[ωB97M-V/SMD//B3LYP-D4] aqueous cleavage of the Ge-O bond of Ge(OH)3-OSiH3 (a cluster model of SiGe's oxide) by oxalic acid, associative attack at 1 molar etchant, with 3 more water molecules included explicitly (remark: this method missed its lab check): electronic energy of the sixth intermediate relative to the separated reactants (adduct) = -44.8 kJ/mol, electronic energy of the seventh transition state relative to the separated reactants (Ge-O breaks) = -43.3 kJ/mol, electronic energy of the exit-channel complex relative to the separated-reactant asymptote = -55.5 kJ/mol